First-principles data

According to PBE+U, MnVO4 [I41md] has a maximum atomic magnetic moment μ_max of 3.35 μB, a magnetic polarization J of 0.74 T and a FM stabilisation energy against the most favourable competing order of 44 meV per magnetic atom.
At the DFT (PBE) level, Ru3Mn3NaP4 [P-6m2] shows a maximum atomic magnetic moment μ_max of 2.50 μB, a magnetic polarization J of 0.00 T, an abs((N_↑ − N_↓)/(N_↑ + N_↓)) at E_F of 0.0 % and a FM stabilisation energy against the most favourable competing order of -24 meV per magnetic atom.
According to r²SCAN+U, TaCrF7 [C2/c] has a maximum atomic magnetic moment μ_max of 3.07 μB, a magnetic polarization J of 0.00 T and a FM stabilisation energy against the most favourable competing order of -5 meV per magnetic atom.
According to r2SCAN meta-GGA, Al2Fe9Ti7 [R-3m] has a maximum atomic magnetic moment μ_max of 2.30 μB, a magnetic polarization J of 0.50 T and an abs((N_↑ − N_↓)/(N_↑ + N_↓)) at E_F of 20 %.
At the r2SCAN meta-GGA level, FeNiAs2 [Pmma] shows a maximum atomic magnetic moment μ_max of 2.38 μB, a magnetic polarization J of 0.00 T, an abs((N_↑ − N_↓)/(N_↑ + N_↓)) at E_F of 0.0 % and a FM stabilisation energy against the most favourable competing order of -24 meV per magnetic atom.
At the HSEsol level, AgKCl3 [P2_1/c] shows a maximum atomic magnetic moment μ_max of 0.22 μB and a magnetic polarization J of 0.00 T.
At the r2SCAN meta-GGA level, AlFeBr6 [R3] shows a maximum atomic magnetic moment μ_max of 3.92 μB, a magnetic polarization J of 0.00 T and a FM stabilisation energy against the most favourable competing order of -10 meV per magnetic atom.
According to r2SCAN meta-GGA, Rh3EuB2H2 [Cmmm] has a maximum atomic magnetic moment μ_max of 6.40 μB, a magnetic polarization J of 0.92 T, an abs((N_↑ − N_↓)/(N_↑ + N_↓)) at E_F of 38 % and a FM stabilisation energy against the most favourable competing order of 5 meV per magnetic atom.
According to r²SCAN+U, Cs3NiO4 [P-1] has a maximum atomic magnetic moment μ_max of 0.74 μB.
At the DFT (PBE) level, Ru2Ni2EuB4 [P-4] shows a maximum atomic magnetic moment μ_max of 6.54 μB, a magnetic polarization J of 0.73 T, an abs((N_↑ − N_↓)/(N_↑ + N_↓)) at E_F of 45 % and a FM stabilisation energy against the most favourable competing order of 0.0 meV per magnetic atom.
At the r2SCAN meta-GGA level, TlAgCuF5 [C2/c] shows a maximum atomic magnetic moment μ_max of 0.78 μB and a magnetic polarization J of 0.00 T.
At the r2SCAN meta-GGA level, CrTl2CsTe3 [Pm] (remark: the magnetic order is undecided) shows a maximum atomic magnetic moment μ_max of 3.22 μB, a magnetic polarization J of 0.12 T and a FM stabilisation energy against the most favourable competing order of 0.0 meV per magnetic atom.